Sn2GePb5 (space group P3m1) by r2SCAN -> V/N 37.7 Å³/atom